Relaxed structures from a DFT study of SiH2(NEt2)2 adsorbed on bare InP(110)

They can include metastable forms and reference structures, such as a clean host or a free molecule. Learned potentials proposed many of the starting structures, and made any amorphous part.

A slab (C8H22In40N2P40Si), relaxed in r2SCAN+rVV10 with the first 32 atoms held:
113
Lattice="14.4172 0 0 -4.8057 13.5927 0 0 0 33" pbc="T T F"
P 2.554 0.742 5
P 9.763 0.742 5
P 4.957 4.141 5
P 12.166 4.141 5
P 0.152 7.539 5
P 7.36 7.539 5
P 2.554 10.937 5
P 9.763 10.937 5
In 2.741 3.159 5.65
In 9.95 3.159 5.65
In -2.065 6.557 5.65
In 5.144 6.557 5.65
In 0.338 9.956 5.65
In 7.547 9.956 5.65
In -4.468 13.354 5.65
In 2.741 13.354 5.65
In 3.592 0.009 7.231
In 10.8 0.009 7.231
In 5.995 3.407 7.231
In 13.203 3.407 7.231
In 1.189 6.805 7.231
In 8.397 6.805 7.231
In 3.592 10.204 7.231
In 10.8 10.204 7.231
P 6.001 0.854 7.311
P 13.209 0.854 7.311
P 1.195 4.252 7.311
P 8.403 4.252 7.311
P 3.598 7.651 7.311
P 10.806 7.651 7.311
P -1.208 11.049 7.311
P 6.001 11.049 7.311
In 7.206 0.008 9.397
P 2.444 0.824 9.39
P 9.618 0.865 9.356
In 2.436 3.39 9.376
In 9.583 3.428 9.45
P 4.866 4.213 9.412
P 12.019 4.232 9.375
In 4.822 6.775 9.377
In 12.002 6.793 9.401
P 0.008 7.63 9.38
P 7.25 7.595 9.4
In -0.002 10.192 9.39
In 7.228 10.157 9.367
P 2.418 11.035 9.381
P 9.648 11.008 9.393
In -4.784 13.575 9.376
P 13.211 0.848 11.432
P 1.171 4.252 11.414
P 3.56 7.656 11.418
P 5.971 11.08 11.378
In 10.795 0.035 11.468
P 6.009 0.862 11.498
In 13.184 3.396 11.506
In 1.163 6.798 11.525
P 10.798 7.631 11.506
In 3.583 10.201 11.521
P -1.214 11.049 11.477
In 3.6 0.012 11.553
In 6.036 3.424 11.593
P 8.468 4.212 11.625
In 8.387 6.773 11.576
In 10.799 10.187 11.557
In 2.683 3.169 13.089
In -2.057 6.509 13.142
In 5.076 6.585 13.096
In 0.337 9.935 13.117
In 7.508 10.066 13.057
In 2.77 13.313 13.111
In -4.475 13.368 13.105
In 9.936 3.144 13.491
P 9.82 0.622 13.722
P 7.252 7.67 13.707
P 2.537 0.761 13.772
P 12.274 4.092 13.766
P 4.872 4.175 13.775
P 0.154 7.524 13.774
P 2.556 10.903 13.769
P 9.734 10.958 13.771
H 7.309 5.026 14.596
H 9.673 5.95 14.792
H 7.294 2.742 15.159
Si 8.481 5.334 15.43
N 9.09 3.66 15.692
H 8.474 1.661 15.884
H 11.283 1.913 15.981
C 8.029 2.655 15.967
H 9.003 8.7 16.169
H 10.942 4.372 16.33
H 6.044 5.771 16.578
C 10.197 3.653 16.689
N 8.06 6.183 16.845
H 6.387 7.474 16.781
C 10.866 2.311 16.907
C 6.66 6.475 17.147
H 10.047 6.669 17.205
C 8.933 8.503 17.24
H 10.18 1.567 17.315
C 7.318 2.796 17.303
H 6.581 1.996 17.397
H 6.791 3.747 17.38
C 9.058 7.011 17.523
H 11.683 2.436 17.618
H 9.813 4.039 17.641
H 7.982 8.904 17.597
H 9.732 9.05 17.743
H 8.005 2.717 18.147
C 6.322 6.366 18.627
H 9.012 6.828 18.604
H 5.249 6.501 18.773
H 6.605 5.391 19.026
H 6.831 7.132 19.213

A slab (C8H22In40N2P40Si), relaxed in r2SCAN+rVV10 with the first 32 atoms held:
113
Lattice="14.4172 0 0 -4.8057 13.5927 0 0 0 33" pbc="T T F"
P 2.554 0.742 5
P 9.763 0.742 5
P 4.957 4.141 5
P 12.166 4.141 5
P 0.152 7.539 5
P 7.36 7.539 5
P 2.554 10.937 5
P 9.763 10.937 5
In 2.741 3.159 5.65
In 9.95 3.159 5.65
In -2.065 6.557 5.65
In 5.144 6.557 5.65
In 0.338 9.956 5.65
In 7.547 9.956 5.65
In -4.468 13.354 5.65
In 2.741 13.354 5.65
In 3.592 0.009 7.231
In 10.8 0.009 7.231
In 5.995 3.407 7.231
In 13.203 3.407 7.231
In 1.189 6.805 7.231
In 8.397 6.805 7.231
In 3.592 10.204 7.231
In 10.8 10.204 7.231
P 6.001 0.854 7.311
P 13.209 0.854 7.311
P 1.195 4.252 7.311
P 8.403 4.252 7.311
P 3.598 7.651 7.311
P 10.806 7.651 7.311
P -1.208 11.049 7.311
P 6.001 11.049 7.311
In 7.208 0.009 9.397
P 2.446 0.826 9.39
P 9.62 0.867 9.358
In 2.442 3.391 9.375
P 4.871 4.215 9.412
P 12.021 4.235 9.372
In 4.824 6.777 9.377
In 12.004 6.796 9.401
P 0.011 7.632 9.38
P 7.252 7.597 9.401
In 0 10.194 9.39
In 7.229 10.159 9.367
P 2.42 11.037 9.381
P 9.649 11.009 9.393
In -4.782 13.575 9.375
In 9.585 3.431 9.451
P 13.213 0.851 11.429
P 1.183 4.256 11.413
P 3.566 7.659 11.421
P 5.974 11.084 11.38
In 10.796 0.038 11.472
P 6.012 0.866 11.497
In 13.196 3.398 11.494
In 1.169 6.801 11.525
P 10.801 7.635 11.506
In 3.586 10.205 11.523
P -1.211 11.052 11.477
In 3.603 0.016 11.552
In 6.042 3.427 11.594
P 8.474 4.217 11.628
In 8.39 6.777 11.58
In 10.802 10.191 11.556
In 2.695 3.174 13.091
In -2.048 6.512 13.137
In 5.083 6.589 13.1
In 0.341 9.94 13.116
In 7.513 10.071 13.058
In 2.771 13.32 13.113
In -4.471 13.377 13.102
In 9.951 3.149 13.488
P 9.821 0.628 13.727
P 7.257 7.676 13.713
P 2.543 0.766 13.772
P 12.292 4.093 13.751
P 4.886 4.179 13.779
P 0.159 7.529 13.774
P 2.559 10.909 13.77
P 9.739 10.966 13.769
H 7.314 5.051 14.691
H 9.699 5.944 14.704
H 7.34 2.767 15.227
Si 8.545 5.36 15.435
N 9.152 3.685 15.699
H 8.532 1.692 15.941
H 11.34 1.927 15.946
C 8.094 2.69 16.018
H 9.219 8.714 16.057
H 11.025 4.393 16.277
C 10.287 3.683 16.665
H 6.198 5.909 16.713
C 10.956 2.34 16.879
N 8.239 6.25 16.854
H 6.612 7.599 16.888
H 10.261 6.672 17.079
C 9.215 8.544 17.136
C 6.872 6.592 17.241
H 10.282 1.606 17.322
C 7.422 2.863 17.369
H 6.905 3.821 17.441
C 9.305 7.057 17.449
H 6.681 2.073 17.501
H 8.307 8.991 17.545
H 11.799 2.472 17.559
H 9.933 4.083 17.622
H 10.067 9.074 17.567
H 8.132 2.796 18.195
H 9.322 6.9 18.534
C 6.623 6.495 18.739
H 5.567 6.664 18.951
H 6.901 5.511 19.121
H 7.193 7.245 19.29

A slab (C8H22In40N2P40Si), relaxed in r2SCAN+rVV10 with the first 32 atoms held:
113
Lattice="14.4172 0 0 -4.8057 13.5927 0 0 0 33" pbc="T T F"
P 2.554 0.742 5
P 9.763 0.742 5
P 4.957 4.141 5
P 12.166 4.141 5
P 0.152 7.539 5
P 7.36 7.539 5
P 2.554 10.937 5
P 9.763 10.937 5
In 2.741 3.159 5.65
In 9.95 3.159 5.65
In -2.065 6.557 5.65
In 5.144 6.557 5.65
In 0.338 9.956 5.65
In 7.547 9.956 5.65
In -4.468 13.354 5.65
In 2.741 13.354 5.65
In 3.592 0.009 7.231
In 10.8 0.009 7.231
In 5.995 3.407 7.231
In 13.203 3.407 7.231
In 1.189 6.805 7.231
In 8.397 6.805 7.231
In 3.592 10.204 7.231
In 10.8 10.204 7.231
P 6.001 0.854 7.311
P 13.209 0.854 7.311
P 1.195 4.252 7.311
P 8.403 4.252 7.311
P 3.598 7.651 7.311
P 10.806 7.651 7.311
P -1.208 11.049 7.311
P 6.001 11.049 7.311
P 2.442 0.827 9.393
P 9.639 0.83 9.381
In 2.412 3.39 9.385
In 9.606 3.393 9.402
P 4.836 4.226 9.39
P 12.032 4.226 9.388
In -2.399 6.79 9.391
In 4.814 6.79 9.387
P 0.024 7.63 9.387
P 7.243 7.613 9.393
In 0.006 10.194 9.393
In 7.221 10.177 9.384
P 2.431 11.025 9.386
P 9.644 11.02 9.39
In -4.787 13.586 9.382
In 2.41 13.588 9.391
P 13.212 0.853 11.449
P 1.168 4.264 11.443
In 10.806 -0.001 11.522
P 6.015 0.85 11.468
In 5.987 3.398 11.547
In 13.184 3.404 11.545
P 8.404 4.233 11.503
In 1.182 6.815 11.543
P 10.803 7.646 11.475
P 3.588 7.663 11.453
In 3.583 10.219 11.549
In 10.804 10.2 11.547
P -1.206 11.049 11.48
P 5.999 11.041 11.451
In 3.608 0.01 11.55
In 8.398 6.787 11.553
In 2.697 3.167 13.099
In -2.065 6.551 13.133
In 5.127 6.573 13.112
In 0.344 9.96 13.145
In 7.543 9.962 13.116
In -4.475 13.352 13.111
In 9.946 3.124 13.177
In 2.713 13.399 13.214
P 9.816 0.693 13.753
P 2.538 0.758 13.768
P 12.167 4.136 13.789
P 4.9 4.158 13.756
P 0.149 7.538 13.782
P 7.344 7.546 13.772
P 2.561 10.94 13.776
P 9.759 10.939 13.778
H 6.549 0.762 14.845
H 7.201 3.032 14.966
H 8.862 3.346 15.49
H 0.008 11.745 15.673
H 7.417 5.312 15.841
C 7.821 3.196 15.852
H -1.506 12.515 16.148
Si 6.854 0.607 16.344
H 4.714 2.254 16.482
C 7.373 4.476 16.542
C -0.658 11.938 16.521
H 2.821 12.952 16.545
N 7.755 2.012 16.68
H 3.448 1.122 16.883
H 6.343 4.376 16.893
H -1.029 10.981 16.894
H 10.406 1.438 16.96
N 5.399 0.408 17.193
C 4.422 1.497 17.219
H 10.27 3.179 17.227
H 8.01 4.721 17.393
C 0.104 12.689 17.609
C 10.044 2.2 17.653
C 8.553 2.025 17.909
H 0.959 12.088 17.933
H 8.382 1.074 18.425
H -0.535 12.819 18.489
C 4.306 2.144 18.592
H 10.6 2.116 18.588
H 8.191 2.805 18.589
H 3.555 2.937 18.584
H 5.264 2.576 18.887
H 4.017 1.415 19.35

A slab (C8H22In40N2P40Si), relaxed in r2SCAN+rVV10 with the first 32 atoms held:
113
Lattice="14.4172 0 0 -4.8057 13.5927 0 0 0 33" pbc="T T F"
P 2.554 0.742 5
P 9.763 0.742 5
P 4.957 4.141 5
P 12.166 4.141 5
P 0.152 7.539 5
P 7.36 7.539 5
P 2.554 10.937 5
P 9.763 10.937 5
In 2.741 3.159 5.65
In 9.95 3.159 5.65
In -2.065 6.557 5.65
In 5.144 6.557 5.65
In 0.338 9.956 5.65
In 7.547 9.956 5.65
In -4.468 13.354 5.65
In 2.741 13.354 5.65
In 3.592 0.009 7.231
In 10.8 0.009 7.231
In 5.995 3.407 7.231
In 13.203 3.407 7.231
In 1.189 6.805 7.231
In 8.397 6.805 7.231
In 3.592 10.204 7.231
In 10.8 10.204 7.231
P 6.001 0.854 7.311
P 13.209 0.854 7.311
P 1.195 4.252 7.311
P 8.403 4.252 7.311
P 3.598 7.651 7.311
P 10.806 7.651 7.311
P -1.208 11.049 7.311
P 6.001 11.049 7.311
In 7.211 0.015 9.4
P 2.446 0.828 9.39
P 9.631 0.851 9.376
In 2.442 3.394 9.374
In 9.586 3.415 9.449
P 4.868 4.221 9.404
P 12.017 4.234 9.364
In 4.826 6.783 9.374
In 12.005 6.795 9.396
P 0.01 7.632 9.378
P 7.25 7.614 9.396
In 0.002 10.195 9.39
In 7.223 10.179 9.382
P 2.421 11.043 9.379
P 9.651 11.008 9.394
In -4.781 13.572 9.375
P 13.221 0.841 11.435
P 1.182 4.257 11.411
P 3.555 7.681 11.402
P 5.99 11.082 11.425
In 10.8 0.048 11.519
P 6.014 0.869 11.502
In 13.197 3.387 11.475
In 1.168 6.804 11.523
P 10.804 7.633 11.499
In 3.591 10.225 11.519
P -1.209 11.054 11.476
In 3.606 0.016 11.552
In 6.029 3.43 11.584
P 8.457 4.227 11.613
In 8.391 6.776 11.56
In 10.804 10.187 11.556
In 2.691 3.171 13.089
In -2.033 6.518 13.124
In 5.068 6.603 13.068
In 0.351 9.954 13.117
In 7.518 10.001 13.091
In 2.783 13.342 13.128
In -4.47 13.358 13.111
In 9.922 3.241 13.501
P 12.303 4.094 13.723
P 7.269 7.591 13.722
P 9.812 0.704 13.761
P 2.543 0.761 13.773
P 4.876 4.206 13.751
P 0.167 7.541 13.774
P 2.569 10.926 13.77
P 9.741 10.943 13.775
H 9.823 6.274 14.803
H 7.358 2.178 14.917
H 7.47 4.639 15.325
N 9.381 3.913 15.797
C 7.219 2.594 15.918
C 7.906 3.938 16.046
H 6.148 2.731 16.066
Si 10.087 5.555 16.077
H 9.732 1.888 16.267
H 11.143 2.916 16.31
H 7.708 6.862 16.326
H 11.518 5.331 16.36
H 9.037 8.971 16.389
H 7.58 1.869 16.648
C 10.088 2.866 16.595
H 7.715 4.352 17.043
H 7.405 9.17 17.041
C 8.37 8.688 17.208
C 8.192 7.178 17.254
N 9.447 6.437 17.386
C 9.951 2.992 18.103
H 7.509 6.903 18.067
H 8.781 9.084 18.138
H 8.909 2.954 18.427
H 10.387 3.919 18.477
H 10.476 2.162 18.579
H 11.112 6.069 18.57
C 10.208 6.682 18.61
H 10.553 7.723 18.64
H 9.046 5.353 19.873
C 9.436 6.373 19.886
H 8.596 7.054 20.023
H 10.09 6.481 20.753
